First-principles data

According to r2SCAN+U, Sr4Ca3Co4Ge(PO4)8 (P1, No. 1) has a shear modulus of 37 GPa and a Young's modulus of 96 GPa. According to DFT (r2SCAN), the Al_i defect in ordered Hf0.5Zr0.5O2 (P21/c, No. 14) has a volume that one added Al atom takes up of 6.9 Å³ and a change of the cell's net moment with one Al atom added of 0.00 μB.